Calculations on InSc2Y9N12 [C2/m] with LDA (remark: doubtful: it includes the strain energy of another functional's geometry) yield an enthalpy of mixing ΔH_mix from the R-3m end members Y3ScN4 and Y3InN4 of 6.058 meV per atom.